Simulation summary

Within r2SCAN+rVV10, a short-circuited metal-ferroelectric-metal capacitor of P4mm PbTiO3(001) with RuO2-terminated SrRuO3(001) as the metal (tFE = 17 cation layers, PbO-terminated, film strain εxx = εyy = -2%, cubic perovskite SrRuO3 strained to the FE lattice, sharp interfaces, single domain) (remark: not checked against measurements; sensitive to spin; carriers spilled into the film in r2SCAN+rVV10, so barriers and fields reflect a pinned band edge, not the interface) is found to have an electric displacement D at the film center of 91.5 μC/cm². a shorted capacitor of tetragonal (P4mm) KNbO3 (001) between TiN(001) electrodes (17 cation planes thick, ending in NbO2, rock-salt TiN strained to fit the film, abrupt single-domain model) was studied in r2SCAN+rVV10 (remark: not checked against measurements; the electrode is strained by up to 6.0%; sensitive to the k-mesh; carriers spilled into the film in r2SCAN+rVV10, so barriers and fields reflect a pinned band edge, not the interface), where its electric displacement D at the film center equals 32.5 μC/cm². Within r2SCAN+rVV10, a shorted capacitor of tetragonal (P4mm) BaTiO3 (001) between RuO2-ended SrRuO3(001) electrodes (17 cation planes thick, ending in BaO, at -2% biaxial strain, cubic perovskite SrRuO3 strained to fit the film, abrupt single-domain model) (remark: not checked against measurements; sensitive to spin; carriers spilled into the film in r2SCAN+rVV10, so barriers and fields reflect a pinned band edge, not the interface) is found to have an electric displacement D at the film center of 33.2 μC/cm². a zero-bias (short-circuit) wurtzite AlN(0001) capacitor with two RuO2-terminated SrRuO3(001) contacts (8 cation planes thick, cubic perovskite SrRuO3 strained to fit the film, single domain) was studied in r2SCAN+rVV10 (remark: not checked against measurements; an electrode reconstructed; an interface reacted; sensitive to spin), where its electric displacement D at the film center equals 130.5 μC/cm². Within r2SCAN+rVV10, a shorted capacitor of wurtzite AlN (0001) between Ti-ended TiN(111) electrodes (6 cation planes thick, rock-salt TiN strained to fit the film, abrupt single-domain model) (remark: not checked against measurements; the film is so thin that its interfaces distort its middle; sensitive to spin) is found to have an electric displacement D at the film center of 137.4 μC/cm². (0001)-oriented wurtzite Zn0.67Mg0.33O between short-circuited nitrogen-terminated TaN(111) electrodes (8-cation-layer film, minority cations ordered in zigzag chains, NaCl-type TaN electrodes strained to the film's lattice, monodomain, sharp interfaces) was studied in r2SCAN+rVV10 (remark: not checked against measurements; an electrode reconstructed; sensitive to the k-mesh; carriers spilled into the film in r2SCAN+rVV10, so barriers and fields reflect a pinned band edge, not the interface), where its electric displacement D at the film center equals 85.1 μC/cm². Within r2SCAN+rVV10, a wurtzite Al0.75Sc0.25N(0001) capacitor with short-circuited Cr(111) electrodes (8 cation layers, cation-ordered alloy with the minority species in zigzag chains, body-centered cubic Cr strained into lattice match with the film, sharp-interface monodomain model) (remark: not checked against measurements; the electrode is strained by up to 7.1%; an electrode reconstructed; sensitive to spin) is found to have an electric displacement D at the film center of 116.5 μC/cm². Within r2SCAN+rVV10, tetragonal (P4mm) PbTiO3(001) sandwiched between short-circuited V(001) electrodes (16 cation planes thick, ending in TiO2 below and PbO above, bcc V strained to fit the film, abrupt single-domain model, polarized away from the top interface) (remark: not checked against measurements; the electrode is strained by up to 7.9%; sensitive to the k-mesh; carriers spilled into the film in r2SCAN+rVV10, so barriers and fields reflect a pinned band edge, not the interface) is found to have an electric displacement D at the film center of 85.4 μC/cm². Within r2SCAN+rVV10, WZ AlN(0001) between (0001)-oriented ruthenium plates with no voltage across them (10 cation planes thick, hcp Ru strained to fit the film, abrupt single-domain model) (remark: not checked against measurements; sensitive to the k-mesh) is found to have an electric displacement D at the film center of 135.9 μC/cm². Within r2SCAN+rVV10, tetragonal (P4mm) BaTiO3(001) sandwiched between short-circuited Cr(001) electrodes (tFE = 17 cation layers, TiO2-terminated, BCC Cr strained to the ferroelectric's lattice, sharp interfaces, single domain) (remark: not checked against measurements; sensitive to spin; carriers spilled into the film in r2SCAN+rVV10, so barriers and fields reflect a pinned band edge, not the interface) is found to have an electric displacement D at the film center of 23.9 μC/cm².